First-principles data

| crystal | case | theory | remark | result |
|---|---|---|---|---|
| H-covered Ge(111) with one adatom bound to each topmost Ge | etch step (*Ge)SiI3 → *GeI + SiI2(g) (SiI2 leaving), cell area 1.25 nm² | transition-state theory on rev-vdW-DF2//r²SCAN+rVV10 | r2SCAN+rVV10 missed its lab check on barriers; the products lie above the transition state | log10 of the rate constant of crossing the barrier in s⁻¹ (25 °C) -7.1; log10 of the rate constant of crossing the barrier in s⁻¹ (250 °C) 1.6; log10 of the rate constant of crossing the barrier in s⁻¹ (600 °C) 6.2 |
| hydroxylated (101) surface of α-cristobalite SiO2, 4.9 OH nm⁻², all single silanols | reaction O-Zr(NMe2)3* + O3 → O-Zr(NMe2)2(NMeCH2-OOOH)* (oxidant's insertion; following O-H* + Zr(NMe2)4 → O-Zr(NMe2)3* + HNMe2; the grafted Zr is bonded to one O and one OH of the surface), 1.63 nm² supercell | transition-state theory on r²SCAN+rVV10 | not checked against measurements; a higher saddle may lie on the way; a lower path may exist; a spin crossing wasn't calculated; an electron probably moves on adsorption; its electronic state is in doubt; one determinant describes ozone poorly; other bonds change too; the starting surface has a lower form; the surface has already gained unpaired spins | log10 of the rate constant of crossing the barrier in s⁻¹ (from the adsorbed state, 100 °C) -1.7; log10 of the rate constant of crossing the barrier in s⁻¹ (from the adsorbed state, 200 °C) 1.5; log10 of the rate constant of crossing the barrier in s⁻¹ (from the adsorbed state, 300 °C) 3.5; log10 of the rate constant of crossing the barrier in s⁻¹ (from the adsorbed state, 400 °C) 5.0 |
| β-Si3N4(0001) with respective NH2 and NH surface densities of 6.0 and 6.0 nm⁻² | reaction N-H* + B(NMe2)3 → N-B(NMe2)2* + HNMe2 (first ligand exchange), cell area 1.50 nm² | transition-state theory on r²SCAN+rVV10 | this method missed its lab check on barriers | log10 of the rate constant of crossing the barrier in s⁻¹ (from the adsorbed state, 100 °C) -15.2; log10 of the rate constant of crossing the barrier in s⁻¹ (from the adsorbed state, 200 °C) -9.5; log10 of the rate constant of crossing the barrier in s⁻¹ (from the adsorbed state, 300 °C) -5.7; log10 of the rate constant of crossing the barrier in s⁻¹ (from the adsorbed state, 400 °C) -3.0 |
| otherwise clean Ge(001)-2×1 | reaction F* + H* → HF(g) (recombinative desorption) at the two atoms of one dimer (Ge-F and Sn-H), 2.56 nm² cell | transition-state theory on rev-vdW-DF2//r²SCAN+rVV10 | r2SCAN+rVV10 missed its lab check on barriers | log10 of the rate constant of crossing the barrier in s⁻¹ (300 °C) 1.1; log10 of the rate constant of crossing the barrier in s⁻¹ (400 °C) 2.9; log10 of the rate constant of crossing the barrier in s⁻¹ (500 °C) 4.2 |
| Si(100)-(2×1) fully terminated by H–Si–Si–OH dimers, all oriented the same way along the row | reaction O-H* + O-AlMe(OiPr)* → (O)2Al(OiPr)* + CH4 (later ligand exchange; following O-H* + AlMe2(OiPr) → O-AlMe(OiPr)* + CH4; the grafted Al is bonded to one O and one OH of the surface), cell area 1.18 nm² | transition-state theory on r²SCAN+rVV10 | this method missed its lab check on barriers | log10 of the rate constant of crossing the barrier in s⁻¹ (100 °C) 3.4; log10 of the rate constant of crossing the barrier in s⁻¹ (200 °C) 5.4; log10 of the rate constant of crossing the barrier in s⁻¹ (300 °C) 6.7; log10 of the rate constant of crossing the barrier in s⁻¹ (400 °C) 7.6 |
| hydroxylated (-111) surface of monoclinic HfO2, bearing 2.3 terminal and 2.3 bridging OH groups per square nanometre | reaction O-H* + Mn(iPr-amd)2 → O-Mn(iPr-amd)* + HiPr-amd (first ligand exchange; iPr-amd = N,N'-diisopropylacetamidinato), 1.31 nm² supercell | transition-state theory on ωB97M-V//r²SCAN+rVV10 | r2SCAN+rVV10 missed its lab check on barriers; a barrierless path may exist; crowded by its periodic images; the products lie above the transition state | log10 of the rate constant of crossing the barrier in s⁻¹ (from the adsorbed state, 100 °C) 5.2; log10 of the rate constant of crossing the barrier in s⁻¹ (from the adsorbed state, 200 °C) 6.8; log10 of the rate constant of crossing the barrier in s⁻¹ (from the adsorbed state, 300 °C) 7.8; log10 of the rate constant of crossing the barrier in s⁻¹ (from the adsorbed state, 400 °C) 8.6 |
| GaAs (110) surface, otherwise clean | reaction H* + H* → H2(g) (recombinative desorption) at two bonded surface atoms (Ga-H and N-H), 1.35 nm² supercell | transition-state theory on ωB97M-V//r²SCAN+rVV10 | r2SCAN+rVV10 missed its lab check on barriers | log10 of the rate constant of crossing the barrier in s⁻¹ (400 °C) -2.4; log10 of the rate constant of crossing the barrier in s⁻¹ (550 °C) 0.4; log10 of the rate constant of crossing the barrier in s⁻¹ (700 °C) 2.4 |
| clean (10-10) surface of InN | reaction GaCl3(g) → GaCl2* + Cl* (dissociative adsorption; GaCl2 goes to the In atom and Cl to the N atom) at two top atoms that face each other across a trough (bare In and bare N), 1.61 nm² supercell | transition-state theory on rev-vdW-DF2//r²SCAN+rVV10 | r2SCAN+rVV10 missed its lab check on barriers; a carrier lies partly on the slab's underside | log10 of the rate constant of crossing the barrier in s⁻¹ (from the adsorbed state, 400 °C) -1.0; log10 of the rate constant of crossing the barrier in s⁻¹ (from the adsorbed state, 550 °C) 1.6; log10 of the rate constant of crossing the barrier in s⁻¹ (from the adsorbed state, 700 °C) 3.4 |
| fluorinated In2O3(111) surface of the bixbyite phase at a F coverage of 3.4 nm⁻² | ligand transfer F* + SiHCl(CH3)2 → H* + SiFCl(CH3)2, which hands H to a top In atom (originally bonded to 3 O and 3 F), 1.78 nm² supercell | transition-state theory on rev-vdW-DF2//r²SCAN+rVV10 | r2SCAN+rVV10 missed its lab check on barriers; the reagent may bind far more strongly at the surface's O | log10 of the rate constant of crossing the barrier in s⁻¹ (from the adsorbed state, 150 °C) 2.2; log10 of the rate constant of crossing the barrier in s⁻¹ (from the adsorbed state, 250 °C) 4.1; log10 of the rate constant of crossing the barrier in s⁻¹ (from the adsorbed state, 350 °C) 5.5 |
| hydroxylated anatase TiO2(001), OH_t density = 4.7 nm⁻² (t = terminal) | reaction O-H* + TiCp2Me2 → O-Ti(C5H5)2Me* + CH4 (first ligand exchange), 1.28 nm² supercell | transition-state theory on ωB97M-V//r²SCAN+rVV10 | r2SCAN+rVV10 missed its lab check on barriers | log10 of the rate constant of crossing the barrier in s⁻¹ (from the adsorbed state, 100 °C) 6.9; log10 of the rate constant of crossing the barrier in s⁻¹ (from the adsorbed state, 200 °C) 8.0; log10 of the rate constant of crossing the barrier in s⁻¹ (from the adsorbed state, 300 °C) 8.8; log10 of the rate constant of crossing the barrier in s⁻¹ (from the adsorbed state, 400 °C) 9.3 |
| H-terminated Si0.5Ge0.5(100)-(2×1) with one H per dimer atom | etch step (*Ge)SiH3 + *Ge-H → *Ge + *Ge + SiH4(g) (SiH4 leaving, with a neighbour's H; once the site has reacted with 2 H2), Si site with initial Si-H bond lengths of 1.48, 1.48 and 1.49 Å and Si-Ge of 2.39 Å, cleavage of the 2.39 Å bond, 1.22 nm² surface cell | transition-state theory on HSE06-D3(BJ)//r²SCAN+rVV10 with a ωB97M-V cluster correction | r2SCAN+rVV10 missed its lab check on barriers; one random arrangement of the alloy | log10 of the rate constant of crossing the barrier in s⁻¹ (25 °C) -12.8; log10 of the rate constant of crossing the barrier in s⁻¹ (250 °C) -1.3; log10 of the rate constant of crossing the barrier in s⁻¹ (600 °C) 4.9 |
| GaP(001) 2×2 surface under H coverage | reaction Ga(C2H5)3(g) + H* → Ga(C2H5)2* + C2H6(g) (exchange with a surface group; the molecule's C atom bonds to the surface group's H atom, and the rest of the molecule stays on the surface) at a surface P atom, one H per dimer, 1.18 nm² cell | transition-state theory on r²SCAN+rVV10 | not checked against measurements | log10 of the rate constant of crossing the barrier in s⁻¹ (from the adsorbed state, 400 °C) 6.7; log10 of the rate constant of crossing the barrier in s⁻¹ (from the adsorbed state, 550 °C) 7.8; log10 of the rate constant of crossing the barrier in s⁻¹ (from the adsorbed state, 700 °C) 8.5 |
| RuAl(110) with 1.0 Cl per nm² on its terrace | etch step *RuCl + *Cl → RuCl2(g) (the Ru is an adatom, and takes Cl from the terrace), 1.00 nm² cell | transition-state theory on RPBE//r²SCAN+rVV10 | not checked against measurements; a higher saddle may lie on the way; a lower path may exist; its electronic state is in doubt; r2SCAN+rVV10's magnetism here may be an artefact; the products lie above the transition state | log10 of the rate constant of crossing the barrier in s⁻¹ (25 °C) -2.5; log10 of the rate constant of crossing the barrier in s⁻¹ (250 °C) 3.9; log10 of the rate constant of crossing the barrier in s⁻¹ (600 °C) 7.3 |
| monoclinic-phase ZrO2(-111) after hydroxylation, with 2.3 nm⁻² terminal OH, 2.3 nm⁻² bridging OH and 2.3 nm⁻² H2O | etch step HBr(g) → Br (on 1 Zr) + H (on 1 O) (HBr splitting its H-Br bond, starting over Zr and O), cell area 1.33 nm² | transition-state theory on r²SCAN+rVV10 | not checked against measurements | log10 of the rate constant of crossing the barrier in s⁻¹ (from the adsorbed state, 25 °C) 11.7; log10 of the rate constant of crossing the barrier in s⁻¹ (from the adsorbed state, 250 °C) 12.1 |
| non-crystalline Ta2O5 bearing 4.7 surface OH groups per nm² | reaction O-TaCl4* + H2O → O-TaCl3(OH)* + HCl (co-reactant's ligand exchange; following O-H* + TaCl5 → O-TaCl4* + HCl; the grafted Ta is bonded to one O of the surface; one surface proton has also moved), cell area 1.27 nm² | transition-state theory on rev-vdW-DF2//r²SCAN+rVV10 | r2SCAN+rVV10 missed its lab check on barriers; one patch of a glass that a learned potential made; the barrier may be largely the molecule's release from another site; the products lie above the transition state; the reference surface relaxed to a lower form | log10 of the rate constant of crossing the barrier in s⁻¹ (from the adsorbed state, 400 °C) 5.9 |
| rutile SnO2(110), hydroxylated with 4.7 terminal OH/nm² and 4.7 bridging OH/nm² | reaction O-H* + O-Sn(OMe)3* → (O)2Sn(OMe)2* + MeOH (later ligand exchange; following O-H* + Sn(OMe)4 → O-Sn(OMe)3* + MeOH; the grafted Sn is bonded to one O and one OH of the surface), 1.29 nm² supercell | transition-state theory on ωB97M-V//r²SCAN+rVV10 | r2SCAN+rVV10 missed its lab check on barriers; a lower path may exist; sensitive to the slab's thickness; the products lie above the transition state; the starting surface has a lower form | log10 of the rate constant of crossing the barrier in s⁻¹ (100 °C) 5.7; log10 of the rate constant of crossing the barrier in s⁻¹ (200 °C) 7.2; log10 of the rate constant of crossing the barrier in s⁻¹ (300 °C) 8.1; log10 of the rate constant of crossing the barrier in s⁻¹ (400 °C) 8.8 |